Simulation summary

Formula & Symmetry & Functional & Result \\
\hline
Pd$_{8}$Fe$_{2}$Zr & C2/m & r2SCAN meta-GGA & mean Bader charge on zirconium atoms 1.82 e; mean Bader charge on iron atoms 0.78 e; mean Bader charge on palladium atoms -0.42 e \\
Ti2PdIn & P21/m & r2SCAN meta-GGA & net spin moment 0.00 μB per atom \\
Sn$_{2}$Pt$_{5}$Pd & Pbam & r2SCAN meta-GGA & imaginary part of the interband dielectric function at 0.5 eV 13; imaginary part of the interband dielectric function at 0.75 eV 15; imaginary part of the interband dielectric function at 1 eV 20; imaginary part of the interband dielectric function at 1.25 eV 31; imaginary part of the interband dielectric function at 1.5 eV 34; imaginary part of the interband dielectric function at 2 eV 44 \\
Zn$_{8}$AuCu$_{4}$ & I4/mmm & r2SCAN meta-GGA & calculated energy gap including spin-orbit interaction 0.00 eV \\
ScMg3Pd12 & P4/mmm & r2SCAN meta-GGA & N(E$_{F}$) 0.86 per eV per atom \\
C$_{16}$H$_{15}$BrN$_{2}$O & P-1 & r²SCAN+rVV10 & 2p orbital population per N atom (occupied states) 3.6; nitrogen 2p band centre (filled states only, valence band top at zero) -5.63 eV; 4p orbital population per Br atom (occupied states) 5.0; bromine 4p band centre (filled states only, valence band top at zero) -2.97 eV \\
(NH4)2Zn2P6O18·8H2O & P-1 & r²SCAN with spin–orbit coupling & valence-band spin-splitting energy 0.00 meV; valence-band spin-splitting strength α$_{v}$ 0.00 eV Å; conduction band spin-splitting energy 0.00 meV; conduction-band spin-splitting coefficient α 0.00 eV Å \\
orthorhombic chromium(II) iodide & - & HSE06 hybrid DFT & calculated smallest valence-to-conduction band separation at the same k-point 2.61 eV; calculated energy gap including spin-orbit interaction 2.46 eV \\
PtRb$_{2}$Sb$_{2}$ & Cmcm & r²SCAN+rVV10 & electron effective mass m$_{e}$* along the a direction 0.13 m₀; electron effective mass along c 0.93 m₀; m$_{e}$* along b 3.8 m₀ \\
K3Pa3PuSe8 & R-3m & r²SCAN+rVV10 & D(E$_{F}$) with spin-orbit interaction 0.67 per eV per atom \\
V$_{3}$Ti$_{3}$Mn$_{2}$Li$_{4}$O$_{16}$ & P1 & r²SCAN+U & V/N 10.5 Å^3/atom \\
In$_{3}$Ru & P4$_{2}$/mnm & r2SCAN meta-GGA & mean Bader charge on ruthenium atoms -0.85 e; mean Bader charge on indium atoms 0.28 e \\
Ca2GeS3 & Immm & r²SCAN shifted to the HSE06 gap & a-axis refractive index at 589 nm 2.84; n$_{b}$(589 nm) 4.32; refractive index n in the crystallographic c direction at λ = 589 nm 2.78 \\
NiCoY$_{3}$ & C2/m & r2SCAN meta-GGA & elastic stiffness constant C$_{11}$ 97.5 GPa; elastic stiffness constant C$_{12}$ 49.2 GPa; elastic stiffness constant C$_{13}$ 36.9 GPa; elastic stiffness constant C$_{22}$ 84.3 GPa; elastic stiffness constant C$_{23}$ 38.2 GPa; elastic stiffness constant C$_{33}$ 81.1 GPa \\
Cs4Au2Te & I-42d & r2SCAN meta-GGA & formation energy relative to the convex hull 26 meV/atom; cohesive energy 2.41 eV/atom; mass density 5.25 g cm⁻³; formation energy with SOC -0.677 eV/atom \\
NpSr$_{2}$KBr$_{8}$ & P2/m & r²SCAN+rVV10 & saturation magnetization 0.10 T \\
ThSrS$_{3}$ & Pnma & r²SCAN+rVV10 & nearest-neighbour bond length d(Th–S) 2.75 angstrom; nearest-neighbour bond length d(Sr–S) 2.92 angstrom \\
PtPdSc$_{2}$Sb$_{2}$ & Pm & r2SCAN meta-GGA & 3d orbital population per Sc atom (occupied states) 1.8; scandium 3d band centre (filled states only, valence band top at zero) -2.63 eV; 4d orbital population per Pd atom (occupied states) 9.3; palladium 4d band centre (filled states only, valence band top at zero) -4.14 eV; 5d orbital population per Pt atom (occupied states) 9.0; platinum 5d band centre (filled states only, valence band top at zero) -4.23 eV \\
Al$_{9}$Mn$_{3}$Ca & C2/m & r2SCAN meta-GGA & net spin moment 0.00 μB per atom \\
VNb$_{4}$Ta$_{3}$ & P4/mmm & r2SCAN meta-GGA & D(E$_{F}$) with spin-orbit interaction 1.30 per eV per atom; E$_{coh}$ (SOC) 6.56 eV/atom \\
Ta$_{3}$Se$_{4}$ & P6$_{3}$/m & r2SCAN meta-GGA & tantalum electric field gradient (V$_{zz}$) -6.56 ×10²¹ V/m²; EFG asymmetry parameter η at the Ta site 0.68; absolute value of the nuclear quadrupole coupling constant of tantalum 503 MHz; Ta NQR frequency ν$_{NQR}$ (highest line) 102 MHz \\
SrZrP2 & R-3m & r2SCAN meta-GGA & C$_{abs}$/V of a small sphere in water (400–700 nm) 17 μm²/μm³; C$_{abs}$/V of a small sphere in water (700–1350 nm) 4.6 μm²/μm³ \\
AgRhS2 & P21/m & r2SCAN meta-GGA & hole mass 7° off the ab-plane normal 0.96 m₀; effective mass of holes in the b direction 1.6 m₀; hole effective mass m$_{h}$* at 7° from [100] 1.8 m₀ \\
CrAuSe$_{2}$ & R-3m & HSE06 hybrid DFT & calculated smallest valence-to-conduction band separation at the same k-point 2.06 eV; calculated energy gap including spin-orbit interaction 1.00 eV \\